According to r2SCAN meta-GGA, Ta55Sb8Se10 in C2 has a weighted surface energy γ̄ (Wulff shape) of 0.61 J m-2, an area fraction of the dominant facet family in the Wulff shape of 75 %, a degree of flatness of the equilibrium particle shape of 5.71, a crystal elongation from the Wulff construction of 1.01, a sphericity Ψ of the equilibrium particle shape of 0.57 and a formation energy at a particle size of 5 nm of -0.069 eV/atom.
At the r2SCAN+rVV10 level, KV3O8 (potassium vanadium oxide) in P2_1/m shows a weighted surface energy γ̄ (Wulff shape) of 0.45 J m-2, an area fraction of the dominant facet family in the Wulff shape of 31 %, a degree of flatness of the equilibrium particle shape of 1.82, a crystal elongation from the Wulff construction of 1.04, a sphericity Ψ of the equilibrium particle shape of 0.87 and a formation energy at a particle size of 5 nm of -2.508 eV/atom.
According to r2SCAN+rVV10, Sc2In2C (scandium indium carbide) in P-3m1 has a weighted surface energy γ̄ (Wulff shape) of 1.16 J m-2, an area fraction of the dominant facet family in the Wulff shape of 45 %, a degree of flatness of the equilibrium particle shape of 1, a crystal elongation from the Wulff construction of 1.01, a sphericity Ψ of the equilibrium particle shape of 0.89 and a formation energy at a particle size of 5 nm of -0.411 eV/atom.
At the r2SCAN meta-GGA level, Ra4ThO6 (radium thorium oxide) in R-3c shows a weighted surface energy γ̄ (Wulff shape) of 0.59 J m-2, an area fraction of the dominant facet family in the Wulff shape of 46 %, a degree of flatness of the equilibrium particle shape of 1, a crystal elongation from the Wulff construction of 1.36, a sphericity Ψ of the equilibrium particle shape of 0.93 and a formation energy at a particle size of 5 nm of -2.845 eV/atom.
According to r2SCAN meta-GGA, YMnFeO4 (yttrium manganese iron oxide) in C2/m has a weighted surface energy γ̄ (Wulff shape) of 0.75 J m-2, an area fraction of the dominant facet family in the Wulff shape of 42 %, a degree of flatness of the equilibrium particle shape of 1.02, a crystal elongation from the Wulff construction of 1.03, a sphericity Ψ of the equilibrium particle shape of 0.85 and a formation energy at a particle size of 5 nm of -2.466 eV/atom.
According to r2SCAN+rVV10, the Cs-Pt-Sn compound Cs4PtSn9 in P4/nmm has a weighted surface energy γ̄ (Wulff shape) of 0.17 J m-2, a degree of flatness of the equilibrium particle shape of 1 and a crystal elongation from the Wulff construction of 1.4.
At the r2SCAN meta-GGA level, La2Ta2O7Br2 in C2/m shows a weighted surface energy γ̄ (Wulff shape) of 0.37 J m-2, an area fraction of the dominant facet family in the Wulff shape of 41 %, a degree of flatness of the equilibrium particle shape of 1.08, a crystal elongation from the Wulff construction of 1.93 and a formation energy at a particle size of 5 nm of -3.076 eV/atom.
According to r2SCAN meta-GGA, Zr5Tc4 in I-43m has a weighted surface energy γ̄ (Wulff shape) of 2.27 J m-2, a degree of flatness of the equilibrium particle shape of 1, a crystal elongation from the Wulff construction of 1, a sphericity Ψ of the equilibrium particle shape of 0.98 and a formation energy at a particle size of 5 nm of -0.049 eV/atom.
At the r2SCAN meta-GGA level, the Sc-Pt-Bi compound Sc5Pt26Bi10 in I4 shows a weighted surface energy γ̄ (Wulff shape) of 0.46 J m-2, an area fraction of the dominant facet family in the Wulff shape of 77 %, a degree of flatness of the equilibrium particle shape of 6.48, a crystal elongation from the Wulff construction of 1, a sphericity Ψ of the equilibrium particle shape of 0.55 and a formation energy at a particle size of 5 nm of -0.547 eV/atom.
At the r2SCAN meta-GGA level, Na2W2O7 in Cmce shows a weighted surface energy γ̄ (Wulff shape) of 0.54 J m-2, an area fraction of the dominant facet family in the Wulff shape of 30 %, a degree of flatness of the equilibrium particle shape of 1.19, a crystal elongation from the Wulff construction of 1.12, a sphericity Ψ of the equilibrium particle shape of 0.94 and a formation energy at a particle size of 5 nm of -2.276 eV/atom.
At the r2SCAN+rVV10 level, Tl2YSb4O12Cl in R-3 shows a weighted surface energy γ̄ (Wulff shape) of 0.53 J m-2, an area fraction of the dominant facet family in the Wulff shape of 65 %, a degree of flatness of the equilibrium particle shape of 3.84, a crystal elongation from the Wulff construction of 1, a sphericity Ψ of the equilibrium particle shape of 0.69 and a formation energy at a particle size of 5 nm of -1.725 eV/atom.
According to r2SCAN+rVV10, Sc2S3 (scandium sulfide) in P2_1/m (remark: with most of the surface rearranged) has a weighted surface energy γ̄ (Wulff shape) of 0.35 J m-2, an area fraction of the dominant facet family in the Wulff shape of 72 %, a degree of flatness of the equilibrium particle shape of 4.87, a crystal elongation from the Wulff construction of 1.02, a sphericity Ψ of the equilibrium particle shape of 0.61 and a formation energy at a particle size of 5 nm of -2.081 eV/atom.
At the r2SCAN meta-GGA level, V5Re4S (vanadium rhenium sulfide) in Cmcm shows a weighted surface energy γ̄ (Wulff shape) of 2.18 J m-2, an area fraction of the dominant facet family in the Wulff shape of 49 %, a degree of flatness of the equilibrium particle shape of 2.11, a crystal elongation from the Wulff construction of 1.05, a sphericity Ψ of the equilibrium particle shape of 0.82 and a formation energy at a particle size of 5 nm of -0.223 eV/atom.
According to r2SCAN meta-GGA, the Co-Pt compound CoPt3 in Cmmm has a weighted surface energy γ̄ (Wulff shape) of 1.54 J m-2, an area fraction of the dominant facet family in the Wulff shape of 57 %, a degree of flatness of the equilibrium particle shape of 1.14, a crystal elongation from the Wulff construction of 1.23, a sphericity Ψ of the equilibrium particle shape of 0.88 and a formation energy at a particle size of 5 nm of 0.126 eV/atom.
At the r2SCAN+U level, MgV2O6 (magnesium vanadium oxide) in Pbcn shows a weighted surface energy γ̄ (Wulff shape) of 0.45 J m-2, an area fraction of the dominant facet family in the Wulff shape of 65 %, a degree of flatness of the equilibrium particle shape of 1.04, a crystal elongation from the Wulff construction of 1.59, a sphericity Ψ of the equilibrium particle shape of 0.85 and a formation energy at a particle size of 5 nm of -2.488 eV/atom.
At the r2SCAN meta-GGA level, NaHf3Zr6Al6C12Bi2 in P-3m1 shows a weighted surface energy γ̄ (Wulff shape) of 0.65 J m-2, an area fraction of the dominant facet family in the Wulff shape of 76 %, a degree of flatness of the equilibrium particle shape of 6.22, a crystal elongation from the Wulff construction of 1 and a formation energy at a particle size of 5 nm of -0.573 eV/atom.
According to r2SCAN+rVV10, SrSiF in R-3m has a weighted surface energy γ̄ (Wulff shape) of 0.68 J m-2, an area fraction of the dominant facet family in the Wulff shape of 30 %, a degree of flatness of the equilibrium particle shape of 1.32, a crystal elongation from the Wulff construction of 1, a sphericity Ψ of the equilibrium particle shape of 0.92 and a formation energy at a particle size of 5 nm of -2.212 eV/atom.
At the r2SCAN meta-GGA level, fcc La shows a weighted surface energy γ̄ (Wulff shape) of 0.74 J m-2, a degree of flatness of the equilibrium particle shape of 1, a crystal elongation from the Wulff construction of 1, a sphericity Ψ of the equilibrium particle shape of 0.96 and a formation energy at a particle size of 5 nm of 0.224 eV/atom.
At the r2SCAN+rVV10 level, BiAs3O6 in P2_12_12_1 shows a weighted surface energy γ̄ (Wulff shape) of 0.31 J m-2, an area fraction of the dominant facet family in the Wulff shape of 55 %, a degree of flatness of the equilibrium particle shape of 1.38, a crystal elongation from the Wulff construction of 1.75, a sphericity Ψ of the equilibrium particle shape of 0.81 and a formation energy at a particle size of 5 nm of -1.252 eV/atom.
At the r2SCAN meta-GGA level, dhcp Al shows a weighted surface energy γ̄ (Wulff shape) of 0.97 J m-2, an area fraction of the dominant facet family in the Wulff shape of 49 %, a degree of flatness of the equilibrium particle shape of 1, a crystal elongation from the Wulff construction of 1, a sphericity Ψ of the equilibrium particle shape of 0.93 and a formation energy at a particle size of 5 nm of 0.140 eV/atom. Experimentally, Al (Fm-3m) has a mean surface energy of 0.98 J/m² (crystal-vapor).
At the r2SCAN meta-GGA level, Ti9Hg2B16 in P-3m1 shows a weighted surface energy γ̄ (Wulff shape) of 1.83 J m-2, an area fraction of the dominant facet family in the Wulff shape of 60 %, a degree of flatness of the equilibrium particle shape of 3.55, a crystal elongation from the Wulff construction of 1, a sphericity Ψ of the equilibrium particle shape of 0.72 and a formation energy at a particle size of 5 nm of -0.807 eV/atom.
At the r2SCAN meta-GGA level, NiRu3Os6Cu6Zn2H2 in P3m1 shows a weighted surface energy γ̄ (Wulff shape) of 0.62 J m-2, an area fraction of the dominant facet family in the Wulff shape of 82 %, a degree of flatness of the equilibrium particle shape of 8.41, a crystal elongation from the Wulff construction of 1 and a sphericity Ψ of the equilibrium particle shape of 0.48.
According to r2SCAN meta-GGA, CaN2 (calcium nitride) in I4/mmm has a weighted surface energy γ̄ (Wulff shape) of 0.52 J m-2, an area fraction of the dominant facet family in the Wulff shape of 74 %, a degree of flatness of the equilibrium particle shape of 1, a crystal elongation from the Wulff construction of 1.42 and a formation energy at a particle size of 5 nm of -0.584 eV/atom.
At the r2SCAN+rVV10 level, Mg20Sb13 (magnesium antimonide) in R-3m shows a weighted surface energy γ̄ (Wulff shape) of 0.27 J m-2, an area fraction of the dominant facet family in the Wulff shape of 60 %, a degree of flatness of the equilibrium particle shape of 3.25, a crystal elongation from the Wulff construction of 1 and a formation energy at a particle size of 5 nm of -0.284 eV/atom.